Calculated properties

ωB97X-D3(BJ) gives the gas-phase silylation reaction Pt(acac)2 + SiHCl3 ⟶ Pt(SiCl3)(acac) + H(acac) (Hacac: acetylacetone (enol), acac: acetylacetonate) a ΔS_TS (298 K, 1 bar, singlet, step 1 of 2, vs. separated reactants) of -159.9 J/(mol K) and a ZPE(TS) − ΣZPE(separated reactants) for step 1 of 2 on the singlet path of -4.0 kJ mol⁻¹. ωB97X-D3(BJ) gives the gas-phase protolysis WHCp2F + HF → WCp2F2 + H2 an activation entropy on the singlet pathway, T = 298 K, p = 1 bar, separated-reactant reference of -152.1 J/(mol K) and a zero-point contribution to the transition-state enthalpy relative to the separated reactants, singlet path of 5.0 kJ mol⁻¹. ωB97X-D3(BJ) gives the gas-phase ligand exchange Rh(hfac)(CO)2 + Si2H6 → RhH(CO)2 + CF3C(O)CHC(CF3)OSiH2SiH3 (hfac: hexafluoroacetylacetonate) a ΔS_TS (298 K, 1 bar, singlet, step 1 of 2, vs. separated reactants) of -156.6 J/(mol K) and a ZPE(TS) − ΣZPE(separated reactants) for step 1 of 2 on the singlet path of 1.5 kJ mol⁻¹. ωB97X-D3(BJ) gives the gas-phase ligand exchange Ir(acac)(cod) + AlCl3 → Ir(cod)Cl + Al(acac)Cl2 (acac: acetylacetonate, cod: 1,5-cyclooctadiene) a ΔS_TS (298 K, 1 bar, singlet, step 2 of 2, vs. separated reactants) of -192.8 J/(mol K) and a ZPE(TS) − ΣZPE(separated reactants) for step 2 of 2 on the singlet path of 3.6 kJ mol⁻¹. ωB97X-D3(BJ) predicts that the formation of Co(SiClF2)Cl from CoCl2 and SiF2 via gas-phase insertion has a transition-state entropy at 298 K and 1 bar (relative to the separated reactants, quartet path, step 2 of 2) of -153.3 J/(mol K) and a zero-point contribution to the transition-state enthalpy (relative to the separated reactants, quartet path, step 2 of 2) of 5.6 kJ/mol. ωB97X-D3(BJ) predicts that the gas-phase ligand exchange Ti(CH3)2Cp2 + AlCl3 → Ti(CH3)2CpCl + AlCpCl2 has a ΔS_TS (298 K, 1 bar, singlet, step 2 of 2, vs. separated reactants) of -156.6 J/(mol K) and a ZPE(TS) − ΣZPE(separated reactants) for step 2 of 2 on the singlet path of -6.3 kJ mol⁻¹.